Calculated properties

- Ru2Al3 (I4/mmm), Ta migration by the vacancy mechanism, starting from Ta on Ru's site and a vacancy of Ru, whose lowest pair has Ta moved to Al's site: optB86b-vdW on r²SCAN geometries (remark: not checked against measurements; the host rearranges differently round the pair and the lone vacancy) Eb(solute–vacancy), with Eb > 0 for attraction 0.24 eV
- gas-phase reaction GeCl3OH + H2O → GeCl2(OH)2 + HCl: r²SCAN-D4//ωB97X-D3(BJ) (remark: the same calculation in ωB97M-V missed its lab check on activation energies) enthalpy of the singlet transition state relative to the separated reactants at 298 K 53.2 kJ mol⁻¹